First-principles data

Formula, Symmetry, Functional, Optical dielectric constant calculated with r2SCAN, experimental value
Cl7Na3Sn, "Cm, monoclinic", r2SCAN meta-GGA, 2.46, -
zinc-blende AlP, -, r2SCAN meta-GGA, 7.33, electronic permittivity 7.54
B4GeO8, "C2, monoclinic", r2SCAN meta-GGA, 2.77, -
ordered Ga0.25Al0.75N, "P-43m, cubic", r2SCAN meta-GGA, 4.53, -
CoLiO2, "Fd-3m, cubic", r2SCAN meta-GGA, 6.08, -
delafossite CuTaN2, R-3m, r2SCAN meta-GGA, 13.37, -
MgBe2Se3, Cc, r2SCAN meta-GGA, 5.16, -
luzonite-type Ga0.75Al0.25As, -, r2SCAN meta-GGA, 10.59, -
ordered Mg0.5Zn3.5PdO5, "Pmm2, orthorhombic", r2SCAN meta-GGA, 4.80, -
LiO2Sc, "I4_1/amd, tetragonal", r2SCAN meta-GGA, 3.94, -
BeCd4Te5, "I-4, tetragonal", r2SCAN meta-GGA, 7.46, -
alpha-V2O5, Pmmn, r2SCAN meta-GGA, 5.26, electronic permittivity 4
AlCaCdKS4, "Pc, monoclinic", r2SCAN meta-GGA, 4.27, -
As7Ba3Cd4CeLiMg, "R3m, rhombohedral", r2SCAN meta-GGA, 11.54, -
GeIrSe, Pbca, r2SCAN meta-GGA, 16.25, -
AsS2W, "P3, trigonal", r2SCAN meta-GGA, 10.02, -
HfO2, "Pbcn, orthorhombic", r2SCAN meta-GGA, 4.38, HfO2 (phase not stated): electronic permittivity 4 (from refractive index squared)
ordered In0.2Ga0.4Al0.4Sb, "C2, monoclinic", r2SCAN meta-GGA, 12.66, -
Ba2RuC18H18Cl6, P-3, r2SCAN meta-GGA, 3.27, -
BiO6SnTiTl, "R3m, rhombohedral", r2SCAN meta-GGA, 5.42, -
InMo3Se8Tc3, "R3, rhombohedral", r2SCAN meta-GGA, 17.32, -
AlTi3Si3O12N, R3, r2SCAN meta-GGA, 4.15, -
LiLuF4, I41/a, r2SCAN meta-GGA, 2.28, -
gamma-AsNaSe2, -, r2SCAN meta-GGA, 6.80, -
PRhS, "P2_13, cubic", r2SCAN meta-GGA, 15.55, -
CMgN3Y, "R3m, rhombohedral", r2SCAN meta-GGA, 4.57, -
AlRbTe2, "I4/mcm, tetragonal", r2SCAN meta-GGA, 5.43, -
4H-GaN, -, r2SCAN meta-GGA, 5.49, "GaN (hexagonal, P63mc): electronic permittivity 5.35 (298 K)"
Cd2I2Te, "R-3m, rhombohedral", r2SCAN meta-GGA, 7.61, -
InS, Pbca, r2SCAN meta-GGA, 8.16, -
Al2MgN4Si, "Cmc2_1, orthorhombic", r2SCAN meta-GGA, 4.16, -
calcite-type BO3Sc, "R-3c, rhombohedral", r2SCAN meta-GGA, 3.63, -